Simulation summary

* non-crystalline InGaZnO4, reaction Zn-O + H2O → Zn-OH + H-O of one molecule with one Zn-O bond, at one 1.97 Å bond picked for a low transition state, with the attacked Zn bonded to 4 O, and the leaving O to 2 Zn and 2 In at angles of 84°, 113° and 166° to the bond, with the molecule beside it, before it reacts: r2SCAN+rVV10 (remark: a learned potential made the glass; other bonds change too) d(Zn–O) between the attacked and leaving atoms 1.97 Å, Zn–O distance (attacked atom to the molecule's O) 2.79 Å, O–H distance (O from the molecule, H the transferred atom) 0.99 Å, distance d(O–H) between the leaving and transferred atoms 2.84 Å
* non-crystalline Zn2SiO4, reaction Zn-O + H2O → Zn-OH + H-O of one molecule with one Zn-O bond, at one 1.93 Å bond picked for a low transition state, with the attacked Zn bonded to 4 O, and the leaving O to 1 Si and 2 Zn at angles of 107° and 117° to the bond, at the transition state: r2SCAN+rVV10 (remark: a learned potential made the glass; other bonds change too; the attacked bond doesn't fully break) d(Zn–O) between the attacked and leaving atoms 1.97 Å, Zn–O distance (attacked atom to the molecule's O) 2.49 Å, O–H distance (O from the molecule, H the transferred atom) 1.67 Å, distance d(O–H) between the leaving and transferred atoms 0.99 Å